First-principles data

bare α-Al2O3(0001), F atom (bonded to C; one of 4 alike) of intact adsorbed hexafluoroacetylacetone (enol), coverage 0.73 per nm² by PBEsol ΔSCF on r2SCAN+rVV10 geometries (remark: its lab check passed, but had no case like this; at best metastable, as a reacted form is lower; a bond of the surface opens) → F 1s binding energy (referenced to the vacuum level of the adsorbate-free surface, calibrated to one measured line) 694.08 eV
(2×1)-reconstructed Si(100) surface with each dimer atom capped by one H, F atom (in F2Si; bonded to Si; one of 2 alike) of reacted SiF2 (inserted into a surface Si-Si bond), surface coverage 0.85 nm⁻² by r2SCAN ΔSCF on r2SCAN+rVV10 geometries (remark: its lab check passed, but had no case like this; other products may be lower) → F 1s binding energy (referenced to the vacuum level of the adsorbate-free surface, calibrated to one measured line) 690.79 eV
dried amorphous SiO2 surface with strained, exposed Si and a free OH density of 1.4 nm⁻², F atom (bonded to C; one of 3 alike) of intact adsorbed CF3COOH, surface coverage 0.69 nm⁻² by HSE06 ΔSCF on r2SCAN+rVV10 geometries (remark: its lab check passed, but had no case like this; one small patch, and a learned potential made the glass; the surface is metastable, as it has a lower form; at best metastable, as a reacted form is lower) → F 1s binding energy (referenced to the vacuum level of the adsorbate-free surface, calibrated to one measured line) 695.42 eV
bare TiN(100), F atom (bonded to C, and to Ti of the surface; one of 2 alike) of intact adsorbed CF3COOH, coverage 0.86 per nm² by RPBE ΔSCF on r2SCAN+rVV10 geometries (remark: its lab check passed, but had no case like this; at best metastable, as a reacted form is lower) → F 1s core-level binding energy relative to EF (calibrated against one experimental peak) 688.91 eV